Task: estimate the r2SCAN meta-GGA result for CoMnSb (Fm$\bar{3}$m).
Answer: nearest neighbours (Mn–Co) 2.47 Å, nearest neighbours (Co–Sb) 2.57 Å and nearest neighbours (Mn–Sb) 2.82 Å